Compound & Space group & System & Theory & Remark & Result \\
\hline
Ta4N3 & I4/mmm & Mo migration by the interstitial mechanism, an ordered alloy & DFT-r2SCAN & not checked against measurements; a lower path may be missing & migration barrier in all three dimensions 2.55 eV; solution energy at the highest saddle point, relative to bulk Mo 10.92 eV \\
interstitial Cl in the subsurface of Al/Rh-terminated RhAl(110) & - & 1.3 Cl nm⁻², minimum-energy site for 2.15 Å ≤ depth ≤ 4.3 Å & rev-vdW-DF2 & this method missed its lab check on pure metals & formation energy of absorbed chlorine from HCl(g) with ½ H$_{2}$(g) as byproduct (negative means exothermic) 6.84 eV; E − E(Cl on surface) 8.06 eV \\
gas-phase DEA reaction SiCl$_{2}$BrI + e⁻ → SiCl$_{2}$Br⁻ + I & - & - & B2GP-PLYP-D3(BJ)//ωB97X-D3(BJ) & not checked against measurements & thermochemical threshold at 0 K 0.11 eV \\
gas-phase reaction GaCl2(StBu) → GaCl2(SH) + Me2C=CH2 & - & - & ωB97M-V//PBE0-D3(BJ) & not checked against measurements & enthalpy of reaction at 298 K 75.9 kJ/mol; Gibbs free energy change of the reaction at 298 K and 1 bar 19 kJ/mol; Gibbs free energy change of the reaction at 500 K and 1 bar -21 kJ/mol; Gibbs free energy change of the reaction at 700 K and 1 bar -61 kJ/mol \\
the gas-phase reaction RhCp(C2H4)2 + NH3 → Rh(NH2)(C2H4)2 + CpH & - & - & PBE0-D3(BJ) & not checked against measurements; the saddle lies below the separated products; the barrier from the reactants' complex may be much higher & ΔH‡ (298 K), one step, relative to separated reactants 155.7 kJ/mol; activation entropy ΔS‡ at 298 K and 1 bar, elementary step, referenced to the isolated reactants -162 J/(mol K) \\
gaseous SiH3OO & - & name: silylperoxyl radical & CCSD(T)//ωB97X-D3(BJ) & not checked against measurements & ionization energy without geometry relaxation 10.54 eV; vertical electron affinity 1.16 eV; adiabatic electron affinity (anion optimises to a rearranged structure) 2.75 eV; vertical detachment energy of the rearranged anion 3.82 eV \\
dimerized Si(100)-(2×1) surface saturated with one Cl atom per dimer atom & - & SiHCl3 adsorbed, surface cell area 1.18 nm² & rev-vdW-DF2//r2SCAN+rVV10 & not checked against measurements & energy change on adsorption of the intact molecule (negative if bound) -0.25 eV \\
bare Ru(0001) & - & surface Ru atom (bonded to H and 9 Ru; level with the adsorbate-free surface's top heavy atom) beside the adsorbed product of the step SiMe3(NMe2) → SiMe3* + NMe2*, coverage 0.99 per nm² & r2SCAN ΔSCF on r2SCAN+rVV10 geometries & its lab check passed, but had no case like this; the product may have lower forms & Ru 3d5/2 binding energy (referenced to the Fermi level, calibrated to one measured line) 279.66 eV; Ru 3d5/2 binding energy shift relative to the substrate peak -0.34 eV; ΔBE_initial(Ru 3d5/2) vs. substrate peak -0.29 eV; final-state (screening) contribution to the Ru 3d5/2 binding energy shift from the substrate line -0.05 eV \\
amorphous Ga2O3 & - & O atom (bonded to 3 Ga at 1.86 to 1.96 Å) (the higher in coupling of 2 such), defect-free, quenched sample 3 & DFT-r2SCAN & such values missed their lab check; a learned potential made the glass & ¹⁷O QCC (C_Q) 5.57 MHz; EFG tensor asymmetry 0.84 \\
CH$_{3}$O-covered Al-terminated RuAl(100) & - & supercell area of 1.07 nm² & optB88-vdW//rev-vdW-DF2 & not checked against measurements; the surface itself rearranges & E$_{f}$/adsorbate (mean) at 9.3 per nm², gas references CH$_{4}$, H$_{2}$O and H$_{2}$ -0.33 eV \\
reaction Mo(CH2CHCH2)(Cp)* → Mo(CH2CHCH2)* + (Cp)* on Mo(111) & - & - & rev-vdW-DF2 & this method missed its lab check; DFT didn't follow the whole path & barrier height from the adsorbed reactant to the transition state 0.95 eV \\
pair of neutral Al and Zr atoms in vacuum & - & lowest state found, E(AB) − E(A) − E(B) & scalar-relativistic PBE0 & not checked against measurements & interatomic potential energy U(r) at r = 1.8 Å 3.096 eV; interatomic potential energy U(r) at r = 2 Å 0.553 eV; interatomic potential energy U(r) at r = 2.2 Å -1.033 eV; interatomic potential energy U(r) at r = 2.4 Å -1.798 eV \\